According to r2SCAN, Y6MnBi2 [P-62m] has an energy of formation of -0.6 eV/atom.